At the HSE06 ΔSCF on r2SCAN geometries level, a Zn vacancy in IGZO (InGaZnO₄) (P2/m, monoclinic) (Ga and Zn ordered in rows, charge -2, atom: Ga with 5 O at 1.87 to 2.02 Å, 3.1 Å from the defect) (remark: such values missed their lab check, which had only other elements) shows a core-level Ga 2p binding-energy shift (relative to the perfect crystal) of -0.96 eV.
According to r2SCAN ΔSCF on r2SCAN+rVV10 geometries, a C atom (in C4H12NSi; bonded to 3 H and N; one of 2 alike) of the adsorbed product of the step O-H* + SiMe2(NMe2)2 → O-SiMe2(NMe2)* + HNMe2 on α-cristobalite SiO2(101) with 4.9 single silanols per nm² (coverage 0.61 per nm²) (remark: its lab check passed, but had no case like this; the product may have lower forms) has a core-level C 1s binding energy (from the vacuum level of the adsorbate-free surface, calibrated to one measured line) of 291.25 eV.
At the r²SCAN level, interstitial Mo in rhombohedral YOF (R-3m) (remark: the spin is unsure; a lower state may be missing) shows a unpaired electrons (charge +6) of 0.0, a unpaired electrons (charge +5) of 1, a unpaired electrons (charge +4) of 2, a unpaired electrons (charge +3) of 1, a unpaired electrons (charge +2) of 0.0 and a unpaired electrons (charge +1) of 1.
At the rev-vdW-DF2//r2SCAN+rVV10 level, pyridine adsorbed on fluorinated monoclinic HfO2(-111), with 18.3 F per nm² (coverage 0.76 per nm², intact) (remark: not checked against measurements; the surface is metastable, as it has a lower form; a bond of the surface opens) shows an adsorption energy (negative if bound) of -1.21 eV.
At the HSE06 on r2SCAN geometries level, an O atom (bonded to 1 In and 2 Ga at 1.85 to 2.21 Å) in amorphous indium gallium zinc oxide with an atomic ratio of In:Ga:Zn = 4:2:3 (defect-free, quenched sample 2) (remark: such values missed their lab check; a learned potential made the glass) shows a quadrupole coupling C_Q of ¹⁷O of 4.92 MHz.
According to r2SCAN+rVV10, Ru(0001), with a quarter layer of O in hcp hollows (2×2), after adsorbing 15.9 F per nm² (1.01 nm² cell) (remark: a rebuilt layer, which a real surface needn't reach; from a provisional projection) has a mean ICOHP of the intact back bonds to O, Ru before the modification (surface Ru bonded to 1 F of the added atoms) of -1.67 eV and a mean ICOHP of the intact back bonds to O, Ru after the modification (surface Ru bonded to 1 F of the added atoms) of -1.65 eV.
According to HSE, a Si atom (bonded to 3 Si at 2.32 to 2.35 Å; 0.0 Å from the defect's centre; 0.8 Å into the Si from the interface) at a Si dangling bond (backed by three Si, a centre of the Pb family) (charge 0; spin moment 1 μB; 0.8 Å into the Si from the interface) in a stack of nitrided SiO2 on Si(110) (remark: one small model of the interface) has an intrinsic-atomic-orbital (IAO) charge of Si (ground state) of -0.10 e.
According to PBE0-D3(BJ)//ωB97X-D3(BJ), the gas-phase dissociative ionization e⁻ + Si(CH2SiMe3)Cl3 → SiCl3 + CH2SiMe3⁺ (rearranged) + 2 e⁻ (remark: not checked against measurements) has a thermochemical threshold energy at 0 K of 10.32 eV.
According to PBE0-D3(BJ)/SMD//B3LYP-D4, the aqueous Si(CH₂SiH₃)(OH)₂-NHSiH₃ + OH⁻ reaction (Si–N cleavage, SiCN cluster model) (3 further explicit waters, etchant at 1 mol/L, associative path) (remark: this method missed its lab check) has a Gibbs energy of the reactant complex relative to the separated reactants (25 °C) of -11.6 kJ/mol, a Gibbs energy of the first transition state relative to the separated reactants (Si-O forms, 25 °C) of 58.0 kJ/mol, a Gibbs energy of the intermediate relative to the separated reactants (adduct, 25 °C) of 34.3 kJ/mol, a Gibbs energy of the second transition state relative to the separated reactants (Si-N breaks and H transfer, 25 °C) of 62.7 kJ/mol and a Gibbs energy of the product complex relative to the separated reactants (25 °C) of -39.7 kJ/mol.
At the ωB97X-D3(BJ) level, gaseous Ti(SiH3)4 (name: tetrakis(silyl)titanium) shows a Ti-Si distance (center to ligand) of 2.569 Å, a smallest Si-Ti-Si angle of 109 degrees and a largest Si-Ti-Si angle of 110 degrees.
According to CCSD(T)//ωB97X-D3(BJ), the gas-phase dissociative ionization e⁻ + SiH2(NEt2) → SiH2⁺ + NEt2 + 2 e⁻ (remark: not checked against measurements) has a thermochemical threshold energy at 0 K of 12.04 eV.
At the ωB97M-V//ωB97X-D3(BJ) level, the gas-phase reaction Hf(CH3)2Cp2 + Si(NH2)4 → Hf(NHSi(NH2)3)(CH3)Cp2 + CH4 (second reactant: a molecular model of an amino group; surface modeled: silicon nitride) shows a Eckart tunneling factor at the highest transition state (100 °C) of 4.2, a Eckart tunneling factor at the highest transition state (200 °C) of 2.3, a Eckart tunneling factor at the highest transition state (300 °C) of 1.7 and a Eckart tunneling factor at the highest transition state (400 °C) of 1.5.
According to ωB97M-V//ωB97X-D3(BJ), the gas-phase dissociative ionization e⁻ + Ir(Me-amd)(cod) → Ir(Me-amd) + cod⁺ + 2 e⁻ (Me-amd: N,N'-dimethylacetamidinato, cod: 1,5-cyclooctadiene) (remark: not checked against measurements) has a thermochemical threshold energy at 0 K of 13.43 eV.
At the PBE0-D3(BJ)//ωB97X-D3(BJ) level, the gas-phase dissociative electron attachment e⁻ + SnMe3(SMe) → SnMe2(SMe)⁻ + CH3 (remark: not checked against measurements) shows a thermochemical threshold energy at 0 K of 0.86 eV.
According to rev-vdW-DF2//r2SCAN+rVV10, the reaction S(g) → S(surface) on initially unpassivated iridium (111) surface with sulfur adsorbed to an areal density of 1.3 atoms/nm² (0.76 nm² cell) (remark: r2SCAN+rVV10 missed its lab check) has a mean reaction energy (from zero up to this coverage) of -5.57 eV.
According to HISS, V_O + 2 H near the a-HfO₂/a-InGaZn₄O₇ interface (1.8 Å into the amorphous HfO2 from interface 1) (remark: one site in one model; the defect moves or rebonds away from this site; a lower structure may be missing; the passivant doesn't stay bonded at the defect; not checked against measurements) has a passivation reaction energy (negative if exothermic) exchanging atoms with H2 molecules (Fermi level at mid-gap of amorphous InGaZn4O7) of -3.39 eV.